According to HSE06 + SOC, holes in TeO2 (Ima2) has a S (900 K, doping 1e+18 cm⁻³) of 782 μV K⁻¹, a S (900 K, doping 1e+19 cm⁻³) of 583 μV K⁻¹, a S (900 K, doping 1e+20 cm⁻³) of 385 μV K⁻¹ and a S (900 K, doping 1e+21 cm⁻³) of 190 μV K⁻¹.
According to r2SCAN + SOC, valence-band holes in β-Pt2Si (remark: The undoped crystal's own electrons and holes change the coefficient by 10 μV/K or more up to 10²¹ per cm³ at 300 K, up to 10²¹ at 600 K and up to 10²¹ at 900 K, and the second set's often at heavier doping and lower temperature too. Those values hang on the overlap, and on giving electrons and holes the same relaxation time. HSE06 gives these bands no gap) has a S (900 K, doping 1e+18 cm⁻³) of 19 μV K⁻¹, a S (900 K, doping 1e+19 cm⁻³) of 19 μV K⁻¹, a S (900 K, doping 1e+20 cm⁻³) of 19 μV K⁻¹ and a S (900 K, doping 1e+21 cm⁻³) of 18 μV K⁻¹.
At the HSE06 + SOC level, free carriers (electrons) in tetragonal ordered Cd0.8Zn0.2O (I4, No. 79) shows a S (900 K, doping 1e+18 cm⁻³) of -407 μV K⁻¹, a S (900 K, doping 1e+19 cm⁻³) of -224 μV K⁻¹ and a S (900 K, doping 1e+20 cm⁻³) of -79 μV K⁻¹.
At the r2SCAN + SOC level, electrons in ZrOS (P213) shows a S (900 K, doping 1e+18 cm⁻³) of -779 μV K⁻¹, a S (900 K, doping 1e+19 cm⁻³) of -581 μV K⁻¹, a S (900 K, doping 1e+20 cm⁻³) of -383 μV K⁻¹ and a S (900 K, doping 1e+21 cm⁻³) of -188 μV K⁻¹.
At the HSE06 + SOC level, holes in Li2O2 (Immm) shows a S (900 K, doping 1e+18 cm⁻³) of 781 μV K⁻¹, a S (900 K, doping 1e+19 cm⁻³) of 583 μV K⁻¹, a S (900 K, doping 1e+20 cm⁻³) of 386 μV K⁻¹ and a S (900 K, doping 1e+21 cm⁻³) of 208 μV K⁻¹.
According to r2SCAN + SOC, valence-band holes in rhombohedral InAsF6 (R-3, No. 148) (remark: The holes are so heavy that they may hop rather than move in bands, which the calculation assumes) has a S (900 K, doping 1e+18 cm⁻³) of 860 μV K⁻¹, a S (900 K, doping 1e+19 cm⁻³) of 662 μV K⁻¹, a S (900 K, doping 1e+20 cm⁻³) of 463 μV K⁻¹ and a S (900 K, doping 1e+21 cm⁻³) of 263 μV K⁻¹.
At the HSE06 + SOC level, free carriers (electrons) in rosiaite-type SrSb2O6 shows a S (900 K, doping 1e+18 cm⁻³) of -526 μV K⁻¹, a S (900 K, doping 1e+19 cm⁻³) of -330 μV K⁻¹ and a S (900 K, doping 1e+20 cm⁻³) of -150 μV K⁻¹.
According to r2SCAN + SOC, electrons in C11H16N2O6Zn (P1) (remark: The electrons are so heavy that they may hop rather than move in bands, which the calculation assumes) has a S (900 K, doping 1e+18 cm⁻³) of -759 μV K⁻¹, a S (900 K, doping 1e+19 cm⁻³) of -560 μV K⁻¹, a S (900 K, doping 1e+20 cm⁻³) of -361 μV K⁻¹ and a S (900 K, doping 1e+21 cm⁻³) of -152 μV K⁻¹.
According to HSE06 + SOC, electrons in rock-salt SrO (Fm-3m) has a S (900 K, doping 1e+18 cm⁻³) of -657 μV K⁻¹, a S (900 K, doping 1e+19 cm⁻³) of -459 μV K⁻¹, a S (900 K, doping 1e+20 cm⁻³) of -265 μV K⁻¹ and a S (900 K, doping 1e+21 cm⁻³) of -100 μV K⁻¹.
At the r2SCAN + SOC level, free carriers (electrons) in A-type La2O3 shows a S (900 K, doping 1e+18 cm⁻³) of -809 μV K⁻¹, a S (900 K, doping 1e+19 cm⁻³) of -611 μV K⁻¹, a S (900 K, doping 1e+20 cm⁻³) of -413 μV K⁻¹ and a S (900 K, doping 1e+21 cm⁻³) of -217 μV K⁻¹.
According to r2SCAN + SOC, valence-band holes in tetragonal K2PtCl4 (P4/mmm, No. 123) has a S (900 K, doping 1e+18 cm⁻³) of 795 μV K⁻¹, a S (900 K, doping 1e+19 cm⁻³) of 597 μV K⁻¹, a S (900 K, doping 1e+20 cm⁻³) of 398 μV K⁻¹ and a S (900 K, doping 1e+21 cm⁻³) of 196 μV K⁻¹.
At the r2SCAN + SOC level, valence-band holes in triclinic InPSe3S (P1, No. 1) shows a S (900 K, doping 1e+18 cm⁻³) of 728 μV K⁻¹, a S (900 K, doping 1e+19 cm⁻³) of 531 μV K⁻¹, a S (900 K, doping 1e+20 cm⁻³) of 339 μV K⁻¹ and a S (900 K, doping 1e+21 cm⁻³) of 174 μV K⁻¹.
According to HSE06 + SOC, valence-band holes in monoclinic Na2Cd(SO4)2 (C2/c, No. 15) has a S (900 K, doping 1e+18 cm⁻³) of 788 μV K⁻¹, a S (900 K, doping 1e+19 cm⁻³) of 590 μV K⁻¹, a S (900 K, doping 1e+20 cm⁻³) of 392 μV K⁻¹ and a S (900 K, doping 1e+21 cm⁻³) of 193 μV K⁻¹.
At the r2SCAN + SOC level, free carriers (electrons) in monoclinic Sr2P2S6 (P2_1/c, No. 14) shows a S (900 K, doping 1e+18 cm⁻³) of -738 μV K⁻¹, a S (900 K, doping 1e+19 cm⁻³) of -539 μV K⁻¹, a S (900 K, doping 1e+20 cm⁻³) of -342 μV K⁻¹ and a S (900 K, doping 1e+21 cm⁻³) of -153 μV K⁻¹.
According to r2SCAN + SOC, valence-band holes in monoclinic LiCa2SiN3 (P2_1/c, No. 14) has a S (900 K, doping 1e+18 cm⁻³) of 828 μV K⁻¹, a S (900 K, doping 1e+19 cm⁻³) of 630 μV K⁻¹, a S (900 K, doping 1e+20 cm⁻³) of 432 μV K⁻¹ and a S (900 K, doping 1e+21 cm⁻³) of 232 μV K⁻¹.
At the r2SCAN + SOC level, electrons in NbO(PO4) (P4/n) shows a S (900 K, doping 1e+18 cm⁻³) of -851 μV K⁻¹, a S (900 K, doping 1e+19 cm⁻³) of -653 μV K⁻¹, a S (900 K, doping 1e+20 cm⁻³) of -455 μV K⁻¹ and a S (900 K, doping 1e+21 cm⁻³) of -259 μV K⁻¹.
At the HSE06 + SOC level, valence-band holes in monoclinic BaZrGe2O7 (C2, No. 5) shows a S (900 K, doping 1e+18 cm⁻³) of 818 μV K⁻¹, a S (900 K, doping 1e+19 cm⁻³) of 619 μV K⁻¹, a S (900 K, doping 1e+20 cm⁻³) of 421 μV K⁻¹ and a S (900 K, doping 1e+21 cm⁻³) of 226 μV K⁻¹.
According to r2SCAN + SOC, valence-band holes in tetragonal AgCu2SbS4 (I-42m, No. 121) (remark: The undoped crystal's own electrons and holes change the coefficient by 10 μV/K or more up to 10¹⁹ per cm³ at 300 K, up to 10²⁰ at 600 K and up to 10²⁰ at 900 K, and the second set's often at heavier doping and lower temperature too. Those values, of which some even have their sign reversed, hang on the gap, and on giving electrons and holes the same relaxation time. r2SCAN usually makes a gap too narrow. HSE06 gives these bands a gap of 0.72 eV) has a S (900 K, doping 1e+18 cm⁻³) of -4 μV K⁻¹, a S (900 K, doping 1e+19 cm⁻³) of 18 μV K⁻¹, a S (900 K, doping 1e+20 cm⁻³) of 185 μV K⁻¹ and a S (900 K, doping 1e+21 cm⁻³) of 163 μV K⁻¹.
According to HSE06 + SOC, electrons in CdZn7Se8 (F-43m) has a S (900 K, doping 1e+18 cm⁻³) of -383 μV K⁻¹, a S (900 K, doping 1e+19 cm⁻³) of -196 μV K⁻¹ and a S (900 K, doping 1e+20 cm⁻³) of -66 μV K⁻¹.
According to HSE06 + SOC, valence-band holes in tetragonal CuAl3P2Se2 (P-4m2, No. 115) has a S (900 K, doping 1e+18 cm⁻³) of 762 μV K⁻¹, a S (900 K, doping 1e+19 cm⁻³) of 564 μV K⁻¹, a S (900 K, doping 1e+20 cm⁻³) of 367 μV K⁻¹ and a S (900 K, doping 1e+21 cm⁻³) of 174 μV K⁻¹.
According to HSE06 + SOC, free carriers (electrons) in orthorhombic TeF4 (P2_12_12_1, No. 19) has a S (900 K, doping 1e+18 cm⁻³) of -760 μV K⁻¹, a S (900 K, doping 1e+19 cm⁻³) of -561 μV K⁻¹, a S (900 K, doping 1e+20 cm⁻³) of -364 μV K⁻¹ and a S (900 K, doping 1e+21 cm⁻³) of -170 μV K⁻¹.
At the HSE06 + SOC level, valence-band holes in epsilon-VO(PO4) (Cc, No. 9) shows a S (900 K, doping 1e+18 cm⁻³) of 818 μV K⁻¹, a S (900 K, doping 1e+19 cm⁻³) of 620 μV K⁻¹, a S (900 K, doping 1e+20 cm⁻³) of 421 μV K⁻¹ and a S (900 K, doping 1e+21 cm⁻³) of 223 μV K⁻¹.
According to r2SCAN + SOC, electrons in C6H4CdN4S2 (P21/m) (remark: The electrons are so heavy that they may hop rather than move in bands, which the calculation assumes) has a S (900 K, doping 1e+18 cm⁻³) of -774 μV K⁻¹, a S (900 K, doping 1e+19 cm⁻³) of -575 μV K⁻¹, a S (900 K, doping 1e+20 cm⁻³) of -376 μV K⁻¹ and a S (900 K, doping 1e+21 cm⁻³) of -172 μV K⁻¹.
According to HSE06 + SOC, free carriers (electrons) in hexagonal BaCdGe (P6_3/mmc, No. 194) has a S (900 K, doping 1e+18 cm⁻³) of 6 μV K⁻¹, a S (900 K, doping 1e+19 cm⁻³) of 2 μV K⁻¹, a S (900 K, doping 1e+20 cm⁻³) of -33 μV K⁻¹ and a S (900 K, doping 1e+21 cm⁻³) of -108 μV K⁻¹.